{"formula": "near-interfacial oxygen vacancy in the SiO₂/Si(111) system", "case": "interface 2, depth 2.5 Å into a-SiO₂, 2 silicon neighbors", "xc": "HISS", "remark": "one site in one model; one charge is only metastable; the same calculation in HSE06 missed its lab check", "energy of the +2/0 charge transition level above the valence-band maximum of silicon [eV]": -0.77}